Calculated properties

Compound; Space group; System; Method; Atomic magnetic moment of titanium [μ_B]; Relaxation volume ΔV_rel [Å^3]; d_min(Ti-C) [Å]
vanadium aluminum carbide; P63/mmc; vanadium-site titanium; r²SCAN; 0; 3.3; 2.07